First-principles data

MnPd2Pt8 [C2/m] by DFT (r2SCAN) => largest sphere-integrated spin magnetic moment 4.04 Bohr magnetons
TlCeIn2Br6 [R3, no. 146] by r2SCAN+U => electron density-of-states effective mass 27 m_0, effective density of states in the conduction band at room temperature 3.5e+21 per cm³, splitting between the lowest CB and the next like-spin CB 0.00 eV, separation between Ec↑ and Ec↓ 0.86 eV, density of states effective mass of holes 18 m_0, NV (300 K) 2e+21 per cm³
Rh10GeAs4 [R-3m, no. 166] by DFT (r2SCAN) => Rh 4d PDOS at EF (states/eV/Rh atom) 0.45, Ge 4s PDOS at EF (states/eV/Ge atom) 0.080, Ge 4p PDOS at EF (states/eV/Ge atom) 0.19, As 4s PDOS at EF (states/eV/As atom) 0.037, As 4p PDOS at EF (states/eV/As atom) 0.16
CdSnSCl2 [Cmcm, no. 63] by r2SCAN+rVV10 => me* along a 0.41 m_0, electron effective mass me* along the c direction 0.84 m_0, electron effective mass along b 2.7 m_0
Y2PdGa [P4/mmm] by DFT (r2SCAN) => 4p-projected electron count per Ga site in the occupied bands 2.3, mean energy of the filled gallium 4p states measured from the Fermi level -2.02 eV
Na2AlSi3O8(OH) [P-1, no. 2] by DFT (r2SCAN) => theoretical bandgap 5.39 eV
ordered MgGa0.5Al1.5 [R-3m, no. 166] by DFT (r2SCAN) => unscreened intraband plasma energy 8.29 eV, minimum unscreened plasma energy over polarizations 8.01 eV, lowest plasmon energy 14.03 eV, quasi-static Q_LSPR (−ε1/ε2) at 633 nm 1.1, solar absorptance of an opaque sample 16 %, VLT (10 nm film) 10 %
Rb5CuP2 [P63/mmc, no. 194] by hybrid DFT (HSE06) => theoretical bandgap 0.80 eV
Y2ScPd2 [P4/mbm, no. 127] by DFT (r2SCAN) => real permittivity ε′ at 633 nm -5.9, Im(ε) at 633 nm 16
V2PtN [R-3m, no. 166] by DFT (r2SCAN) => DOS(EF) 0.62 per eV per atom
CuSbS2 [C2/c, no. 15] by r2SCAN shifted to the HSE06 gap => theoretical optical absorption onset relative to Eg 0.09 eV, lowest photon energy with direct absorption coefficient α_dir ≥ 10 μm⁻¹ 2.12 eV, direct optical absorption coefficient α at λ = 589 nm 9.3 per μm, ideal solar cell efficiency η (thickness L = 0.5 μm, direct absorption) 21.6 %
BaSrV4N8 [P-31m, no. 162] by DFT (r2SCAN) => absolute value of eQV_zz/h at the strontium nucleus 32.3 MHz, position of the highest-frequency peak in the strontium NQR spectrum 5.38 MHz, EFG tensor eigenvalue Vzz for V 2.07 ×10²¹ V/m², asymmetry parameter of the electric field gradient at V 0.00, absolute value of eQV_zz/h at the vanadium nucleus 2.61 MHz, position of the highest-frequency peak in the vanadium NQR spectrum 0.559 MHz
CoNiGe [Pnma] by DFT (r2SCAN) => 3d-projected electron count per Co site in the occupied bands 8.0, mean energy of the filled cobalt 3d states measured from the Fermi level -2.07 eV, 3d-projected electron count per Ni site in the occupied bands 8.9, mean energy of the filled nickel 3d states measured from the Fermi level -2.12 eV, 4s-projected electron count per Ge site in the occupied bands 1.4, mean energy of the filled germanium 4s states measured from the Fermi level -10.00 eV
FeCr2IrO8 [Cmmm, no. 65] by r2SCAN+U => cell volume per atom 10.0 Å³/atom
La3UO7 [Cmcm, no. 63] by hybrid DFT (HSE06) => theoretical bandgap 3.67 eV
Ti5MnCo6 [Cmmm, no. 65] by DFT (r2SCAN) => Ti 3d PDOS at EF (states/eV/Ti atom) 0.62, Mn 3d PDOS at EF (states/eV/Mn atom) 0.22, Co 3d PDOS at EF (states/eV/Co atom) 0.16
V8Mn2Fe [C2/m, no. 12] by DFT (r2SCAN) => net magnetization 0.03 μB per atom
RaPb(BO3)2 [R-3, no. 148] by DFT (r2SCAN) => theoretical Eg^dir (with SOC) 2.79 eV
MoFeRh2 [I4/mmm, no. 139] by DFT (r2SCAN) => average Bader volume of Mo 13.3 Å³, average Bader volume of Fe 10.7 Å³, average Bader volume of Rh 15.6 Å³
C11H12N4O7S [P1, no. 1] by r2SCAN+rVV10 => theoretical Eg^dir 1.88 eV
YbCo2 [Fd-3m, no. 227] by DFT (r2SCAN) => unscreened intraband plasma energy 3.49 eV, lowest plasmon energy 14.66 eV, quasi-static Q_LSPR (−ε1/ε2) at 633 nm 0.41, solar absorptance of an opaque sample 35 %, VLT (10 nm film) 22 %, mean ε2 over 800–2500 nm (interband only, no Drude term) 52
Sr2Pd7ZnP3 [I-4m2, no. 119] by DFT (r2SCAN) => reflectivity at 450 nm 47 %, reflectivity at 550 nm 52 %, reflectivity at 633 nm 48 %, reflectivity at 650 nm 48 %
AlPSe4 [P222] by r2SCAN+rVV10 => me* along a 1.1 m_0, electron effective mass me* along the c direction 2.6 m_0, electron effective mass along b 3.2 m_0
Ca6P3N [R-3] by hybrid DFT (HSE06) => theoretical bandgap 2.04 eV